Simulation summary

[LDA] rosiaite-type calcium metaantimonate, N at the O position (NO), 16.7% N: net spin moment of the cell = 1 μB, largest spin moment on one atom = 0.623 μB
[MACE-MPA-0 (machine-learned potential)] trigonal NbTa2N3 (space group P3, no. 143), Hf at the Nb position (HfNb) (3-fold site), 1 in 6: substitution energy = -1.12 eV
[GGA-PBEsol] InGaP2 (space group Pmn21), (100) surface, 8.0 Å film: ionization energy = 5.31 eV
[GGA-PBE] monoclinic ordered PtGe0.5Si0.5 (space group P21/m, no. 11): lowest optical phonon at the zone centre (negative if imaginary) = 32.50 cm⁻¹